{"compound": "hafnium(IV) carbide", "space_group": "Fm-3m", "system": "Pt in solid solution, rich limits set by the pure elements or spontaneous vacancies, ignoring other compounds", "method": "optB86b-vdW on r2SCAN geometries", "remark": "the same calculation in r2SCAN missed its lab check; this route is in doubt", "Q (V_Hf mechanism, equilibrium, Hf-rich, from the most stable site) [eV]": 13.80, "Q (V_Hf mechanism, equilibrium, C-rich, from the most stable site) [eV]": 10.53}